{"compound": "hydroxylated (0001) surface of α-quartz SiO2 with 9.7 geminal silanol groups nm⁻²", "system": "etch step (*O)2Si(OH)2 + SF4(g) → (*O)2SiF(OH) + SF3(OH)(g) (SF4 replacing OH), in-plane supercell area: 1.44 nm2", "method": "HSE06-D3(BJ)//r2SCAN+rVV10", "remark": "not checked against measurements", "adsorption energy E_ads prior to reaction, with negative values for exothermic adsorption [eV]": -0.25, "reaction energy at infinite separation of both reactants and products [eV]": -0.28, "E_rxn at the best site found, isolated reactants to isolated products [eV]": -0.38, "reaction energy from the separated reactants to the adsorbed products, before desorption [eV]": -0.19, "product desorption energy [eV]": -0.09}
{"compound": "Cl-covered Ge(111)", "system": "reaction SiH4(g) + Cl* → SiH3* + HCl(g) (exchange with a surface group; the two bonds swap partners) at a surface Ge atom, 1.25 nm² cell", "method": "HSE06-D3(BJ)//r2SCAN+rVV10 with a ωB97M-V cluster correction", "remark": "not checked against measurements", "E_ads of the unreacted molecule (negative = bound) [eV]": -0.16, "E_rxn (separated products vs. separated reactants) [eV]": 0.12, "reaction energy from separated reactants to adsorbed products, before desorption [eV]": -0.06, "desorption energy of the gaseous product [eV]": 0.18}
{"compound": "otherwise H-terminated 4H-SiC(0001)", "system": "reaction Al(CH3)3(g) → Al(CH3)2* + CH3* (dissociative adsorption) at two neighbouring top atoms (bare Si and bare Si), 0.98 nm² simulation cell", "method": "HSE06-D3(BJ)//r2SCAN+rVV10", "remark": "not checked against measurements; its electronic state is in doubt", "E_ads of the unreacted molecule (negative = bound) [eV]": -0.65, "reaction energy relative to the separated reactants [eV]": -3.71}
{"compound": "clean strained Si(001)-(2×1), ε∥ = −3.0%", "system": "reaction SiH4(g) → SiH3* + H* (dissociative adsorption) at the two atoms of one dimer (bare Si and bare Si), 2.22 nm² simulation cell", "method": "rev-vdW-DF2//r2SCAN+rVV10", "remark": "not checked against measurements", "E_ads of the unreacted molecule (negative = bound) [eV]": -0.37, "reaction energy relative to the separated reactants [eV]": -1.98}
{"compound": "β-Si3N4(0001) with a NH2 coverage of 6.0 nm⁻² and a NH coverage of 6.0 nm⁻²", "system": "etch step (*N)2SiF2 + H(g) → (*N)SiHF2 + *N• (H• breaking the Si-N back bond, from the Si side; once the site has reacted with 1 HF; the site also has a dative bond to *NH2), in-plane supercell area: 1.50 nm2", "method": "rev-vdW-DF2//r2SCAN+rVV10", "remark": "not checked against measurements", "adsorption energy E_ads prior to reaction, with negative values for exothermic adsorption [eV]": -0.24, "reaction energy from the separated reactants to the product [eV]": 0.01}
{"compound": "uncovered Ru(0001) surface", "system": "reaction MoF6 → MoF5* + F* (dissociative adsorption), 1.01 nm² simulation cell", "method": "RPBE//r2SCAN+rVV10", "remark": "not checked against measurements", "E_ads of the unreacted molecule (negative = bound) [eV]": 0.22, "reaction energy relative to the separated reactants [eV]": -0.24, "reaction energy relative to the separated reactants, product at the best site found [eV]": -0.46}
{"compound": "otherwise H-covered Si(001)-2×1, with its top two layers of Ge", "system": "reaction B2H6(g) → BH3* + BH3(g) (dissociative adsorption) at the two atoms of one dimer (bare Ge and bare Ge), 2.36 nm² simulation cell", "method": "r2SCAN+rVV10", "remark": "not checked against measurements", "E_ads of the unreacted molecule (negative = bound) [eV]": -0.34, "E_rxn (separated products vs. separated reactants) [eV]": 0.63}